DFT results

Crystal	Symmetry	Method	Formation energy [eV/atom]	experimental value
NaBrO3	P213	DFT-r2SCAN	-0.61	formation enthalpy -343 kJ/mol (cubic, 298 K)
KTh2Se6	Immm	r2SCAN+rVV10	-1.69	-
La₃Rh₃Ga₈	C2/m	DFT-r2SCAN	-0.76	-
Li4Pd3Si	R32	DFT-r2SCAN	-0.54	-
Pd₁₂Cu₃In	P4/mmm	DFT-r2SCAN	-0.16	-
HTeO₃	Pna2₁	r2SCAN+rVV10	-1.09	-
SrPdVO₅	P-1	DFT-r2SCAN	-2.17	-
Sc₄C₂TeS	P-6m2	DFT-r2SCAN	-1.28	-
LaCF	C2/m	DFT-r2SCAN	-2.22	-
CaPdIn	P-62m	DFT-r2SCAN	-0.75	-
CaCo2Si2N	I4/mmm	DFT-r2SCAN	-0.73	-
PbNiAtO₆	P312	r2SCAN+U	-0.73	-
gadolinium digermanate	P4₁2₁2	DFT-r2SCAN	-2.78	-
CaAg₄Al₆	P-6m2	DFT-r2SCAN	-0.14	-
K₂TlCrCl₈	P2/m	r2SCAN+U+rVV10	-1.46	-
La2NiPtZn4	Amm2	DFT-r2SCAN	-0.58	-
Rh₃Zn₅	Cmmm	DFT-r2SCAN	-0.43	-
Sc₄Mg₃Bi	C2/m	DFT-r2SCAN	-0.20	-
Ca₈ZnGa₂	C2/m	DFT-r2SCAN	-0.27	-
K3DySi2O7	P63/mcm	DFT-r2SCAN	-2.95	-
LaPd₃Ge₂	C2/m	DFT-r2SCAN	-0.83	-
strontium titanium trioxide	Imma	DFT-r2SCAN	-3.45	SrTiO3 (perovskite, Pm-3m): formation enthalpy -397 kcal/mol, or -3.44 eV/atom (298 K)
Y₂Ni₇Zn₃	P2/m	DFT-r2SCAN	-0.37	-
MgZn	Cmmm	DFT-r2SCAN	-0.08	MgZn (phase not stated): formation enthalpy -4 kcal/mol (298 K)
LaCu₉Zn₂	I4₁/amd	DFT-r2SCAN	-0.11	-
NbAu₂Zn	P4/mmm	DFT-r2SCAN	-0.19	-
CrRhIr₃	Cm	DFT-r2SCAN	-0.13	-
NaDySe₂	R-3m	r2SCAN+rVV10	-2.00	-
PbFePuO₆	P-31c	r2SCAN+U	-1.85	-
Sr₂MgZn₃Al₄	P-4m2	DFT-r2SCAN	-0.24	-
HfMn₂	P6₃/mmc	DFT-r2SCAN	-0.17	-
Tl₂CaInBr₅	Cmc2₁	r2SCAN+rVV10	-1.30	-